Calculated properties

[PET-MAD-S 1.6+D3(BJ) (machine-learned potential)] Al2S2Se (space group C2/m): enthalpy of formation = -1.18 eV/atom
[DFT (PBEsol)] TaMoSi2 (space group Pmm2): enthalpy of formation = -0.32 eV/atom
[rVV10] Ca2NH (calcium nitride hydride) (space group P-3m1): enthalpy of formation = -0.85 eV/atom
[PET-MAD-S 1.6 (machine-learned potential)] AsGeMgP (space group I212121): enthalpy of formation = -0.37 eV/atom
[optB86b-vdW] AcRbTe2 (space group P63/mmc): enthalpy of formation = -1.51 eV/atom
[DFT-LDA] ordered Cd0.5Zn0.5S0.25Te0.5Se0.25 (space group Pm) (remark: doubtful: it includes the strain energy of another functional's geometry): enthalpy of formation = -0.47 eV/atom
[SCAN] CuMgScZn (space group F-43m): enthalpy of formation = -0.34 eV/atom
[TM] AgAuHf8Rh2 (space group I4/mmm): enthalpy of formation = -0.43 eV/atom
[MACE-MPA-0 (machine-learned potential)] Cd3PbS2Te2 (space group P3m1): enthalpy of formation = -0.44 eV/atom
[DFT-LDA] Hf2LiGa (space group Fm-3m): enthalpy of formation = -0.15 eV/atom
[optB88-vdW] BaCaLa2Rh (space group P4/mmm): enthalpy of formation = -0.30 eV/atom
[WC] Ag2CuTe4V (space group P-42m) (remark: doubtful: it includes the strain energy of another functional's geometry): enthalpy of formation = -0.14 eV/atom
[r2SCAN meta-GGA] CdB2C2 (space group Pnnm): enthalpy of formation = 0.20 eV/atom
[r2SCAN+D3(BJ)] InSSb3Se2Te3 (space group Cm): enthalpy of formation = -0.30 eV/atom
[DFT-LDA] ordered AuSn0.25Ge0.75As (space group P1) (remark: doubtful: it includes the strain energy of another functional's geometry): enthalpy of formation = -0.06 eV/atom
[DFT (PBEsol)] CdNiSnSe4 (space group I-4) (remark: not the ground state): enthalpy of formation = -0.25 eV/atom
[rVV10] ordered MoS0.5Se0.5Te (space group Pm): enthalpy of formation = -0.40 eV/atom
[SCAN] Al7As3P2Sb2 (space group R3m) (remark: doubtful: it includes the strain energy of another functional's geometry): enthalpy of formation = -0.48 eV/atom
[DFT-LDA] Ba2Cl2O2Zn (space group C2/m): enthalpy of formation = -2.74 eV/atom
[r2SCAN meta-GGA] BaFS2Sc (space group P4/mmm): enthalpy of formation = -2.93 eV/atom
[r2SCAN meta-GGA] ordered AgGaS0.5Se1.5 (space group C2): enthalpy of formation = -0.57 eV/atom
[PET-MAD-S 1.6 (machine-learned potential)] ZrNbRu (space group I4mm): enthalpy of formation = -0.33 eV/atom
[SG4] Pt2Pb3Se2Te3 (space group R3m): enthalpy of formation = -0.27 eV/atom
[DFT-LDA] AgF6HfK (space group P312): enthalpy of formation = -3.25 eV/atom
[LDA+SOC] Heusler Ag2InSc (remark: doubtful: it includes the strain energy of another functional's geometry): enthalpy of formation = -0.36 eV/atom
[DFT (PBEsol)] MoWAu10 (space group C2/m): enthalpy of formation = 0.29 eV/atom
[HSE06 hybrid DFT] Ga3Pd2Sc3Si (space group P-62m): enthalpy of formation = -0.86 eV/atom
[DFT-LDA] CdIO2Sb (space group P21/m) (remark: doubtful: it includes the strain energy of another functional's geometry): enthalpy of formation = -1.20 eV/atom
[r2SCAN meta-GGA] KPo2Y (space group P63/mmc): enthalpy of formation = -1.40 eV/atom
[rVV10] S2Se2TiW (space group R3m): enthalpy of formation = -0.89 eV/atom
[DFT (PBEsol)] ordered In0.8Ga0.2N (space group I-4) (remark: doubtful: two programs disagree under PBEsol): enthalpy of formation = -0.09 eV/atom
[DFT (PBEsol)] ZnC4H4O4 (space group C2): enthalpy of formation = -0.81 eV/atom